Simulation summary

r²SCAN predicts that substitutional Sn on the La site (SnLa) in hexagonal La$_{2}$O$_{3}$ (net charge -1 e) (remark: such values missed their lab check, which had only other elements) has an initial-state La 3d core-level binding-energy shift relative to the perfect crystal, averaged over 3 atoms 3.7 Å from the defect center of -0.12 eV, an initial-state La 3d core-level binding-energy shift relative to the perfect crystal, averaged over 2 atoms 3.8 Å from the defect center of 0.13 eV, a La 3d BE(defective) − BE(pristine), initial state only, 2-atom mean for the lower-valued of 2 kinds of site at 3.9 Å from the defect centre of -0.13 eV and an initial-state chemical shift of the lanthanum 3d binding energy, referenced to the perfect lattice, for the atom with the higher value of 2 distinct kinds lying 3.9 Å from the centre of the defect of 0.12 eV.